{"formula": "diamond cubic Si", "sg": "Fd-3m", "case": "Al on Si's site next to a vacancy of Si, charge -2, spin 1/2, about C2h symmetry, nucleus: Si with 3 Si at 2.35 to 2.41 Å and 1 Al at 2.70 Å, 3.62 Å from the atom with the most spin, mean of 2 alike", "xc": "HSE06", "net spin on the atom (in its Voronoi cell) [electrons]": -0.003, "net s spin on the atom (in its PAW sphere) [electrons]": -0.002, "net p spin on the atom (in its PAW sphere) [electrons]": -0.001}